DFT results

Within PBE, body-centered cubic Pt (remark: doubtful) is found to have an energy relative to fcc of 103.0 meV per atom.
Within r2SCAN+D3(BJ), Al$_3$BN$_4$ (space group P$\bar{4}$3m, no. 215) is found to have an average volume per atom of 9 Å3/atom.
A 2D sheet of GaS (under an in-plane biaxial strain of +1.2%) was studied in PBE, where its wavenumber of the lowest-lying optical phonon at the Brillouin zone centre (negative if imaginary) equals 68.85 cm⁻¹.
Within SevenNet-l3i5 (machine-learned potential), Al$_3$PAs$_2$ (space group P3m1, no. 156) ((0001) biaxial strain, ε$_∥$ = +1.5%, ε$_⊥$ = 0) is found to have a strain energy of 5.430 meV per atom and an average in-plane normal stress (+ tensile, − compressive) of 2.479 GPa.
Within r²SCAN, YInAlGaO6 (space group R3) is found to have an average volume per atom of 11 Å3/atom.
K$_2$TaNbO$_6$ (space group P4/mmm, no. 123) was studied in PBEsol, where its average volume per atom equals 13 Å3/atom.
Within HSE06, a sheet of CoI2 is found to have a largest local magnetic moment (spin contribution) of 1.277 Bohr magnetons.
Within PBE, NaGdGa6 (space group P4/mmm) (-1.5% biaxial strain in the (110) plane) is found to have a density of electronic states g(E) within roughly 0.2 eV on either side of the Fermi level of 0.493 states/eV per atom, a spin polarisation near the Fermi level of -5.95 %, a largest local magnetic moment (spin contribution) of 6.799 Bohr magnetons, a strain energy of 2.753 meV per atom and an average in-plane normal stress (+ tensile, − compressive) of -1.456 GPa.
Within optB88-vdW, SnPbSi$_4$Ge$_6$ (space group Pm, no. 6) ((010) in-plane biaxial strain of -3%) is found to have a density of electronic states g(E) within roughly 0.4 eV on either side of the Fermi level of 0.061 states/eV per atom, a strain energy of 19.14 meV per atom and an average in-plane normal stress (+ tensile, − compressive) of -4.118 GPa.
Within PBE, CoNiSi$_4$ (space group P4/mmm, no. 123) (+2% [001] uniaxial strain, lateral dimensions fixed) (remark: without LO-TO splitting) is found to have an ω$_{max}$(Γ) of 383 cm⁻¹.
Within PET-OMAD-S (machine-learned potential), ZrTaSiGe (space group Pmm2, no. 25) is found to have an average volume per atom of 17 Å3/atom.
RuVO$_4$ (space group Cmmm, no. 65) was studied in PBE, where its density of electronic states g(E) within roughly 0.2 eV on either side of the Fermi level equals 0.626 states/eV per atom.